First-principles data

compound & system & theory & remark & result \\
\hline
amorphous In-Ga-Zn-O (In:Ga:Zn = 5:1:6) & O atom (bonded to 3 In and 1 Zn at 1.92 to 2.26 Å), defect-free, melt-quenched sample 5 & r²SCAN & such values missed their lab check; a learned potential made the glass & quadrupole coupling C_Q of ¹⁷O 2.49 MHz; field-gradient asymmetry η 0.33 \\
cyclo[CH(SiH$_{3}$)CHCHCHCH]* → (Cp)* + SiH$_{3}$* on the Mo/Si-terminated tetragonal MoSi$_{2}$(110) surface & - & rev-vdW-DF2 & not checked against measurements & reaction energy (each species adsorbed separately) 0.28 eV \\
m-HfO$_{2}$(001) on a-SiO$_{2}$ & O atom (bonded to 4 Hf at 2.10 to 2.24 Å; 3.1 Å from the defect's centre; 2.6 Å into the monoclinic HfO2 from the interface) at an O vacancy (charge +2; 0.8 Å into the monoclinic HfO2 from the interface) in a stack & HSE06 ΔSCF & atoms' shifts narrowly missed their lab check; one small model of the interface & core-level O 1s binding-energy shift (relative to the mean line inside the monoclinic HfO2 without the defect) 0.89 eV \\
clean W(110) surface & gain peak (mostly the C-O stretch of CO bonded to Mo; the higher in wavenumber of 2 such) in the infrared difference spectrum (after less before, reacting groups only, field normal to the surface, 20 cm-1 line width) of the step Mo(CO)6 → Mo(CO)5* + CO*, lateral cell size 1.1 nm² & r2SCAN+rVV10 & not checked against measurements; the product may have lower forms & infrared intensity gained (per cell, as that of one line of the same height) 630 km/mol \\